formula	symmetry	case	theory	remark	result
α-cristobalite SiO2(101) at a surface fluorine coverage of 4.9 nm⁻²	-	Hf atom (bonded to 4 N, and to F of the surface) of intact adsorbed Hf(NEtMe)4, 0.61 nm⁻² coverage	r2SCAN ΔSCF on r2SCAN+rVV10 geometries	its lab check passed, but had no case like this; its calibration, in a metal, may not carry over; less sure for a transition metal in a compound	core-level Hf 4f7/2 binding energy (from the vacuum level of the adsorbate-free surface, calibrated to one measured line) 21.32 eV
gaseous Se(NH2)(NHtBu)	-	name: amido(tert-butylamido)selenium	binary-encounter-Bethe (BEB) theory on Hartree-Fock orbitals with an ωB97M-V threshold	not checked against measurements	total electron-impact ionization cross section at 10 eV 0.410 Å²; total electron-impact ionization cross section at 12 eV 1.17 Å²; total electron-impact ionization cross section at 15 eV 2.85 Å²; total electron-impact ionization cross section at 20 eV 6.89 Å²; total electron-impact ionization cross section at 30 eV 12.9 Å²; total electron-impact ionization cross section at 50 eV 18.0 Å²
P21/c-phase Hf0.5Zr0.5O2 with 3.12% of the cation sites taken by Sc and 1.56% of the anion sites taken by H	-	zero stress, one Zr16Hf15ScO63H special quasirandom structure (SQS)	r2SCAN+rVV10	not checked against measurements	calculated band gap (counting any defect levels) 4.32 eV
Ru(acac)2(CO)2* -> Ru(acac)2(CO)* + CO* on Ru(10-15), O precoverage 5.9 per nm²	-	1.69 nm² cell, acac: acetylacetonate	harmonic transition-state theory on RPBE//rev-vdW-DF2	the layer rearranges into a higher form than its reference, and a lower one may exist; the search may have missed a lower arrangement of the layer; any barrier to entering the layer is left out; may be too fast, as any rise to the separated fragments isn't counted	log10 of the reaction probability per collision from the gas (300 °C, if the layer doesn't block it) -23.6
Si(110) covered with hydrogen except at the reacting site	-	band of the Si-H stretch of SiH bonded to three Si (4 modes per cell) at the reacting site after the step GeCl4(g) → GeCl3* + Cl* (at two bonded surface atoms (bare Si and bare Si)), cell area 1.3 nm²	r2SCAN+rVV10	the product may have lower forms	harmonic wavenumber of the band's lowest mode 2182 cm-1; harmonic wavenumber of the band's highest mode 2198 cm-1
rutile SnO2	P42/mnm	vanadium (V, which isn't a vacancy) on Sn's site, in its lowest form at each charge	DD-r2SCAN	the supercell may bias an open shell's anisotropy; not checked against measurements	slope of the formation energy with tensile biaxial strain in the (001) plane (charge -1, Fermi level at the valence band top) 30 meV/%; slope of the formation energy with tensile strain under uniaxial stress along [100] (charge -1, Fermi level at the valence band top) 6 meV/%
amorphous InGaZnO4 surface with 6.9 OH groups per nm²	-	band of the Mo-O stretch of O bonded to Ga and Mo (the higher in wavenumber of 2 such; one mode per cell) at the reacting site after the step O-MoO2Cl* + H2O → O-MoO2(OH)* + HCl (earlier: MoO2Cl2 binds at O-H and loses Cl as HCl), cell area 1.2 nm²	rev-vdW-DF2	one small patch, and a learned potential made the glass; the product may have lower forms	mean length of the stretching bonds 1.742 Å
hexagonal La2O3	P-3m1	Sr on La's site next to Y on La's site, charge 0, spin 1/2, about C1 symmetry, nucleus: O with 1 Y at 2.42 Å, 1 O at 2.49 Å, 3 La at 2.66 to 2.93 Å and 1 Sr at 2.72 Å, with the most spin	r2SCAN on HSE06 geometries	a lower, rearranged state exists	quadrupole coupling eQVzz/h of ¹⁷O -9.54 MHz; net spin on the atom (in its Voronoi cell) 0.548 electrons
gallium zinc oxide (amorphous, 1 Ga per 1 Zn)	-	Ga atom (bonded to 4 O at 1.82 to 1.97 Å), no defects, quench #7	HSE06 on r2SCAN geometries	such values missed their lab check; a learned potential made the glass	quadrupole coupling C_Q of ⁷¹Ga 23.4 MHz
vacant O site near the boundary between non-crystalline ZrO2 and non-crystalline SiO2	-	1.2 Å from interface 1 on the amorphous ZrO2 side	HISS	one site in one model; a metastable level in HSE06; the glass itself may hold the carrier; the defect moves or rebonds away from this site; a lower structure may be missing; the same calculation in HSE06 missed its lab check	transition level above valence band of amorphous ZrO2 (+2/+1) 5.65 eV
a-In–Ga–Zn–O with cation ratio In:Ga:Zn = 1:1:4	-	Ga atom (bonded to 4 O at 1.81 to 1.87 Å), no defects, quench #6	HSE06 on r2SCAN geometries	such values missed their lab check; a learned potential made the glass	quadrupole coupling C_Q of ⁷¹Ga 12.1 MHz
gaseous GeMe3(NEt2)	-	name: (diethylamino)trimethylgermane	binary-encounter-Bethe (BEB) theory on Hartree-Fock orbitals with an ωB97M-V threshold	this method missed its lab check	peak total electron-impact ionization cross section 25.2 Å²
monoclinic HfO2(-111) hydroxylated to 2.3 bridged and 2.3 terminal OH groups/nm²	-	N atom (in C10H24N3W; bonded to 2 C and W, and to Hf of the surface) of the adsorbed product of the step O-H* + W(NtBu)2(NMe2)2 → O-W(NtBu)2(NMe2)* + HNMe2, 0.76 nm⁻² coverage	r2SCAN on r2SCAN+rVV10 geometries	the product may have lower forms	Bader charge of N (ground state) -1.28 e; Bader charge of N (with the core hole, counting its charge) -1.20 e; adsorbate's gain of Bader electrons with the core hole (which overstates the charge transfer) 0.23
RhSi	Pnma	P(i) diffusion, in its stable configuration P displaces Si and occupies its site, along [010], where diffusion is fastest, P2 pressure of 1 bar, dilute limit assumed, compound formation neglected	RPBE + harmonic transition-state theory on rescaled r2SCAN geometries and vibrations	not checked against measurements; the lowest interstitial has a host atom off its site, which may take a high barrier to reach; in the undisturbed crystal it would dissolve less, bind to vacancies more strongly and perhaps move faster; one saddle of the network is mostly a move of host atoms, with an assumed prefactor; one hop wasn't confirmed by a DFT saddle, so a barrier may be higher; reaching this path from the most stable site may cost more	log10 of the permeability in atoms/(m s) (100 °C) -19.9; log10 of the permeability in atoms/(m s) (400 °C) -3.5; log10 of the permeability in atoms/(m s) (800 °C) 4.1
HF-assisted aqueous H2O2 oxidation of Si-H in the Si(SiH3)2(OH)-H model cluster of silicon	-	+3 explicit H2O, [etchant] = 1 mol/L, preassociated, alternative to the lowest path, stepwise oxidation	PBE0-D3(BJ)/SMD//B3LYP-D4	this method missed its lab check	Gibbs energy barrier at 25 °C (largest rise from the reactants or any minimum reached first) 101.9 kJ/mol
reaction Ru(chd)* → Ru* + chd* on Al/Ru-terminated RuAl(110)	-	chd: 1,3-cyclohexadiene	harmonic transition-state theory on RPBE//rev-vdW-DF2	-	log10 of the forward rate constant in s⁻¹ (200 °C) -0.3; log10 of the forward rate constant in s⁻¹ (300 °C) 1.9; log10 of the forward rate constant in s⁻¹ (400 °C) 3.4; log10 of the backward rate constant in s⁻¹ (300 °C, per site at unit coverages) 8.0
the transition state of the gas-phase protolysis HfCl4 + CH3SH → Hf(CH3S)Cl3 + HCl	-	singlet path	ωB97X-D3(BJ)	-	magnitude of the imaginary frequency 215 cm-1; total Hirshfeld charge on the first reactant's atoms -0.06 e
amorphous GeSe2	-	one He atom, at one cell's bottleneck, centred 2.58 Å from the nearest atom of the undisturbed glass, closest contact He to Se 2.72 Å	r2SCAN+rVV10	a learned potential made the glass	length of the hop over the barrier 4.8 Å; largest net move of an atom of the glass in the hop over the barrier 0.3 Å; barrier of that single hop from its shallower side (at coarser settings) 0.17 eV; barrier of that single hop from its deeper side (at coarser settings) 0.25 eV
Au on Si's site near the interface of pseudomorphic Si0.75Ge0.25 on Si(001)	-	2.0 Å into Si from interface 1, 4-fold Si-coordinated site	DFT-HSE06	one site in one model	vertical level above valence band of Si0.75Ge0.25 (charge +1 to 0) 0.15 eV; relaxation energy after the vertical transition (charge +1 to 0) 0.10 eV; vertical level above valence band of Si0.75Ge0.25 (charge 0 to +1) -0.04 eV; relaxation energy after the vertical transition (charge 0 to +1) 0.09 eV; mass-weighted displacement ΔQ between the charge states (+1/0) 2.0 amu^½ Å
otherwise hydrogen-covered germanium (001)-(2×1) surface	-	reaction B2H6(g) → BH3* + BH3(g) (dissociative adsorption; one BH3 stays on the Ga atom) at the two atoms of one dimer (bare Ge and bare Ga), 2.56 nm² surface cell	rev-vdW-DF2//r2SCAN+rVV10	r2SCAN+rVV10 missed its lab check on barriers; the products lie above the transition state; the saddle covers only part of the step	activation barrier (from the adsorbed state) 0.50 eV; transition-state energy (relative to the separated reactants) 0.19 eV; overall barrier (largest rise from any state to a later one, desorption included) 1.04 eV
GaN	-	boron–manganese defect pair (B(Ga)–Mn(Ga)), charge +1, spin 3/2, about C1 symmetry, nucleus: N with 1 Mn at 1.88 Å and 3 Ga at 2.00 to 2.01 Å, 1.88 Å from the atom with the most spin	PBEsol on HSE06 geometries	-	isotropic ¹⁴N hyperfine coupling a -1.96 MHz; axial ¹⁴N hyperfine coupling b (A∥ = a + 2b) -1.40 MHz; quadrupole coupling eQVzz/h of ¹⁴N 0.89 MHz; net spin on the atom (in its Voronoi cell) 0.000 electrons
initially bare 4H-SiC(11-20), after adsorbing 14.9 O per nm²	-	reaction O(g) → O(surface), 1.07 nm² cell	RPBE//r2SCAN+rVV10	r2SCAN+rVV10 missed its lab check on metals; a lower structure may exist; a rebuilt layer, which a real surface needn't reach	mean reaction energy (from zero up to this coverage) -6.28 eV
TiSi	Pnma	zirconium diffusing by the vacancy mechanism, on the Ti site, paired with a V_Ti, axes b < c < a	RPBE on r2SCAN geometries	not checked against measurements	solute-vacancy binding energy (positive if they attract) 0.04 eV
the aqueous reaction H2O2 + SiF2(OH)(CH2SiH3) → H2O + SiF2(OH)(OCH2SiH3)	-	undissociated molecules at 1 mol/L in pure water, no explicit solvent	r2SCAN-D4/SMD//B3LYP-D4	checked against only a few measurements	Gibbs energy of reaction at 25 °C -293.0 kJ/mol
bare Co(0001)	-	C atom (in C7H10Pt; bonded to H and 2 C; one of 2 alike) of reacted Pt(MeCp)Me3 (split into C7H10Pt (on Co) and 2 × CH3 (on Co)), coverage 1.19 per nm²	PBEsol ΔSCF on r2SCAN+rVV10 geometries	not checked against measurements; other products may be lower	core-level C 1s binding-energy shift (relative to C bonded to H, 2 C and Pt in gaseous Pt(MeCp)Me3, a mean over 4 such atoms, after adding the adsorbate-free surface's work function) -1.35 eV
antipolar Pbca phase of HfO2 with Sc and P substituted on 9.38% and 9.38% of the cation sites, respectively	-	zero stress, one Hf26Sc3P3O64 special quasirandom structure (SQS)	r2SCAN+rVV10	not checked against measurements	energy relative to the polar Pca21 phase 12.4 meV per formula unit
monoclinic Ga2O3	-	nitrogen–vacancy defect pair (N(O)–V(Ga)), Ga site: 4-fold O coordination, mean distance 1.84 Å, O site: 3-fold Ga coordination, mean distance 1.91 Å, net moment 1 μB (q = +3) and 0 μB (q = +2), metastable geometry for q = +2	DFT-r2SCAN	one charge is never the lowest (negative U); the same atoms are lower as another defect; it has rearranged away from the named sites; this method missed its lab check	transition level above valence band (+3/+2) 0.43 eV; transition level below conduction band (+3/+2) 2.59 eV
Cl-passivated Ge(001)-(2×1)	-	reaction BH3(g) + Cl* → BH2* + HCl(g) (exchange with a surface group; the two bonds swap partners) at a surface Sn atom next to Ge, 2.56 nm² surface cell	RPBE//r2SCAN+rVV10	not checked against measurements	adsorption energy before reaction (negative if bound) 0.29 eV; reaction energy (from the separated reactants to the separated products) 0.37 eV
clean rutile TiO2(110) slab	-	ordered monolayer of the phosphonic acid C18H39O3P (R-PO(OH)2 → RPO3H* + H*, R = octadecyl, H* on a surface anion)	optB88-vdW on rev-vdW-DF2 geometries	not checked against measurements; sensitive to the slab's thickness; a small difference, which magnifies errors; at one density or more, protons moved, so the layer isn't quite the equation's product	reaction energy per added molecule (on going from 2.61 to 3.49 per nm², negative if favourable) -4.2 eV
gaseous Mo(O2CH)2	-	name: bis(formato)molybdenum	G0W0@ωB97X-D3(BJ)//ωB97X-D3(BJ)	not checked against measurements	binding energy of occupied level 1 (counted from the highest, with levels of like energy grouped) 8.7 eV; binding energy of occupied level 2 (counted from the highest, with levels of like energy grouped) 8.8 eV; binding energy of occupied level 3 (counted from the highest, with levels of like energy grouped) 9.3 eV; binding energy of occupied level 4 (counted from the highest, with levels of like energy grouped) 11.7 eV; binding energy of occupied level 5 (counted from the highest, with levels of like energy grouped) 12.0 eV; binding energy of occupied level 6 (counted from the highest, with levels of like energy grouped) 12.3 eV
HfZrO4	Pc	oxygen–zirconium divacancy (V(O)–V(Zr)), O site, CN = 1 Hf + 2 Zr, ⟨d⟩ = 2.11 Å, M = 1 μB (q = +1) and 0 μB (q = 0), metastable geometry for q = +1	DD-r2SCAN	the carrier changes its orbital on the way; the host also self-traps holes; from an extrapolated curve; such barriers missed their lab check, and real ones can be far lower	classical capture barrier from the configuration-coordinate curves (hole capture at charge 0) 0.00 eV
indium zinc oxide (amorphous, 1 In per 2 Zn)	-	O atom (bonded to 1 In and 3 Zn; 3.60 Å from the defect) at an O vacancy with one H 2.6 Å away (charge -1; as H on metal; the missing O was bonded to 2 In and 1 Zn; the metals nearest to the vacant site are Zn at 1.7 Å, In at 1.7 Å, In at 1.9 Å, In at 3.2 Å and Zn at 3.7 Å)	HSE06 on r2SCAN geometries	such values missed their lab check; a learned potential made the glass; metals trap two of the electrons, and in HSE06 such forms are almost never as stable as charge +1	quadrupole coupling C_Q of ¹⁷O 2.45 MHz